First-principles data

Task: estimate the revPBE result for K₂WO₄ (C2/m).
Answer: E_form -2.1 eV per atom
When it is measured, the formation enthalpy is -1510.3 kJ/mol.

Q: What does PBE0 give for orthorhombic GeS?
A: The E_form is -0.2 eV per atom.
Measurements on GeS (Pnma) find a formation enthalpy of -69 kJ/mol (298 K).